When ZrVCl6 (P-31c) is calculated with r2SCAN+U+rVV10, the calculated electronic band gap is 1.9 eV.

We ran HSE06 hybrid DFT on CuScW2O8 (C2/c) and found that its calculated electronic band gap is 2.3 eV.

When Pb2Bi2O4S (Cmmm) is calculated with HSE06 hybrid DFT, the calculated electronic band gap is 1.2 eV.

We ran r2SCAN meta-GGA on ScCrIr2B2 (Cmmm) and found that its calculated electronic band gap is 0.0 eV.

We ran HSE06 hybrid DFT on RaSrMo2O8 (P-3m1) and found that its calculated electronic band gap is 6.1 eV.

When C6P2O5 (C2) is calculated with r2SCAN+rVV10, the calculated electronic band gap is 0.1 eV.

When TlHgSbTe3 (Cmcm) is calculated with HSE06 hybrid DFT, the calculated electronic band gap is 0.4 eV.

We ran r2SCAN meta-GGA on Sc5Sn3 (P63/mcm) and found that its calculated electronic band gap is 0.0 eV.

When YbZnSi (P63/mmc) is calculated with HSE06 hybrid DFT, the calculated electronic band gap is 0.0 eV.

We ran DD-r2SCANH with spin-orbit coupling on PbSnO2 (P4mm) and found that its calculated electronic band gap is 1.1 eV.

When RbBe2F5 (P321) is calculated with HSE06 hybrid DFT, the calculated electronic band gap is 9.2 eV.

We ran HSE06 hybrid DFT on RbPdSb (Cmcm) and found that its calculated electronic band gap is 0.4 eV.